Fe on Ga's site in wurtzite GaN [P63mc] (charge 0, spin 5/2, about C3v symmetry, nucleus: Ga with 4 N at 1.95 to 1.96 Å, 5.18 Å from the atom with the most spin) was studied in r2SCAN on HSE06 geometries, where its CQ(⁶⁹Ga) equals 2.08 MHz and its Voronoi atomic spin population ρ equals 0.000 electrons.